First-principles data

crystal	symmetry	system	theory	remark	result	experiment
tetragonal Ti4MnAu3	P4/mmm, #123	zirconium substituting for titanium (13-fold site), 12.5% Zr doping	r2SCAN	-	a-axis lattice constant 3.010 Å; cell length c 14.45 Å; average distance from the dopant site to its 13 nearest neighbors 2.880 Å; change in cell volume per atom 2.564 %	-
tetragonal NbMo2Pt	P42/mmc, #131	neutral niobium monovacancy, 32-atom simulation cell, with respect to the elemental phases	optPBE-vdW	doubtful: it includes the strain energy of another functional's geometry	ΔEf 1.7 eV	-
Ti4GaAlN2	P-6m2	-	PET-OMAD-S (machine-learned potential)	without LO-TO splitting	highest phonon wavenumber at q = 0 (without LO–TO splitting) 614 cm⁻¹	-
kotulskite (PdTe)	P63/mmc, #194	niobium substituting for palladium, site fraction 1/16	HSE12s	-	DOS within ~0.4 eV of EF 0.486 states/eV per atom	-
BaFeO6I	P312	(11-20) surface, 5.2 Å film	HSE12s	not the ground state	net spin moment 0.3 μB/atom	-
stannite-type Cu2HgGeS4	-	tantalum substituting for copper, site fraction 1/8	HISS	-	computed largest energy gap near the Fermi level 1.078 eV; computed HOMO-LUMO energy gap ΔEHL 1.078 eV	undoped Cu2HgGeS4 (high-temperature orthorhombic, Pmn21): band gap 1.6 eV
orthorhombic Co2Ni2InSnSb2	Pmm2, #25	-	HISS	-	DOS within ~0.4 eV of EF 0.303 states/eV per atom; polycrystalline shear modulus in the Voigt-Reuss-Hill approximation 57.18 GPa; modulus of elasticity (Hill average) 150.3 GPa; maximum zone-centre vibrational frequency of the computational cell 285.5 cm⁻¹; ν (Hill average) 0.314; aggregate compressional wave velocity VP 4.842 km/s	-
tetragonal Hf2RuSi2	P4/mbm, #127	(100)-oriented surface, slab thickness = 12.5 Å	TM	-	DOS within ~0.2 eV of EF 0.565 states/eV per atom	-